[HSE06 on r2SCAN+rVV10 geometries] unsupported 6-cation-layer (001) slab cleaved from ferroelectric o-HfO₂ (Pca21), c as the polar axis, H⁺ adsorbed on the negative surface and O exchanged for N on the positive surface, 1 of each per cell of area 26 Å² (remark: not checked against measurements; sensitive to the arrangement of H; the k-mesh can miss a band edge): ionisation energy (polarization's positive face) = 7.64 eV, ionisation energy (polarization's negative face) = 7.00 eV, electron affinity (polarization's positive face) = 2.90 eV, electron affinity (polarization's negative face) = 2.26 eV, computed band gap (counting any surface states) = 4.74 eV
[one-shot HSE06 on r2SCAN+rVV10 orbitals and geometries] unsupported 7-cation-layer (010) slab cleaved from ferroelectric o-ZrO₂ (Pca21), polar c axis, bare surfaces (remark: this method missed its lab check; the k-mesh can miss a band edge): ionisation energy (from the bulk band edge, face with the higher vacuum level) = 8.44 eV, ionisation energy (from the bulk band edge, face with the lower vacuum level) = 8.31 eV
[HSE06 on r2SCAN+rVV10 geometries] a free-standing (111) film of 3 cation layers cut from monoclinic (P21/c) Hf0.5Zr0.5O2, Hf and Zr in alternate planes, bare (remark: this method missed its lab check; the k-mesh can miss a band edge): ionisation energy (from the bulk band edge, mean of both faces) = 7.98 eV